## Ti5GeSi2 [Fmmm]
r²SCAN results
N(E) within ~0.4 eV of EF: 0.971 states/eV per atom

## InAl₅P₃As₃ [P3m1, trigonal], Sn_Al (site 4 of 5), x_Sn = 20%
DFT-LDA results
N(E) within ~0.4 eV of EF: 0.313 states/eV per atom